With rMS-RPBEl, we obtain for cubic Nb1 Pt1 Ta2 (Fm-3m) a DOS within ~0.2 eV of EF of 0.952 states/eV per atom and a mean magnitude of the group velocity on the Fermi surface of 3.515 10⁵ m/s. Calculations on trigonal Mo1 Pt2 Se4 Te2 (P-3m1) with r2SCAN+rVV10 yield a DOS within ~0.2 eV of EF of 0.309 states/eV per atom, a spin polarization near EF of 60.50 % and a highest spin moment of any atom of 2.185 Bohr magnetons.